Formula & Symmetry & Functional & Remark & Mixing enthalpy with respect to C2/m Ta₅Ir and C2/m Ta₅Ni [meV/atom] \\
\hline
IrNiTa₁₀ & P1̄ & optB86b-vdW & doubtful: it includes the strain energy of another functional's geometry & -1.751 \\